Calculated properties

| crystal | symmetry | system | theory | remark | result | measured |
|---|---|---|---|---|---|---|
| ordered MoS0.5Se1.5 | - | 2D form, biaxially strained in plane by +0.8% | PBEsol | - | hole mass (harmonic mean over directions) 0.623 m_e; energy relative to the unstrained cell 1.532 meV/atom; mean in-plane stress, positive in tension 1.166 N/m | - |
| ordered MoS1.5Se0.5 | P3m1 | +2.4% [11-20]/[0001] shear strain | PBE+D3(BJ) | - | hole mass (harmonic mean over directions) 0.784 m_e; energy relative to the unstrained cell 0.686 meV/atom; shear stress 0.502 GPa | - |
| ZnSn3O4 | P4mm | - | PBE+D3(BJ) | - | hole mass (harmonic mean over directions) 0.505 m_e | - |
| Nb2TaAsO10 | P-4 | cell parameters taken from TaNb2VO10 | PBE | doubtful | hole mass (harmonic mean over directions) 2.665 m_e | - |
| Y2ScInN4 | R3m | -1.2% biaxial strain in the (0001) plane | PBE | - | hole mass (harmonic mean over directions) 0.437 m_e; energy relative to the unstrained cell 4.857 meV/atom; mean in-plane stress, positive in tension -4.729 GPa | - |
| HfTiO4 | Cm | +1% biaxial strain in the (010) plane | PW91 | doubtful | hole mass (harmonic mean over directions) 5.001 m_e | - |
| SnSi6Ge7 | R3 | - | GFN1-xTB (tight binding) | - | hole mass (harmonic mean over directions) 0.180 m_e; shear modulus (Hill average) 37.15 GPa; Young's modulus (Hill average) 95.89 GPa; elastic constant C11 130.8 GPa; elastic constant C12 51.98 GPa | - |
| Cd4S2SeTe | Cm | -3% biaxial strain in the (001) plane | PBEsol | doubtful: the gap is so narrow that the bands may be inverted | hole mass (harmonic mean over directions) 0.180 m_e | - |
| fluorite calcium fluoride | - | +1% biaxial strain parallel to (111), zero out-of-plane strain | AM05 | - | hole mass (harmonic mean over directions) 1.971 m_e; energy relative to the unstrained cell 0.869 meV/atom; mean in-plane stress, positive in tension 1.747 GPa | - |
| ordered WSe0.25Te1.75 | P3m1 | uniaxial ε_[1-100] = -3%, ε_⊥ = 0 | rev-vdW-DF2 | doubtful | hole mass (harmonic mean over directions) 0.629 m_e; energy relative to the unstrained cell 10.67 meV/atom | - |
| orthorhombic tin selenide | Pnma | +2.25% [010] uniaxial strain | r²SCAN | doubtful | hole mass (harmonic mean over directions) 0.251 m_e | unstrained SnSe (orthorhombic, distorted NaCl, Pnma): hole mass = 0.15 m_e |
| Zn3Ga2O6 | R3m | - | PBE | - | hole mass (harmonic mean over directions) 0.909 m_e; shear modulus (Hill average) 46.54 GPa; Young's modulus (Hill average) 126.6 GPa; elastic constant C11 216.6 GPa; elastic constant C12 139.5 GPa | - |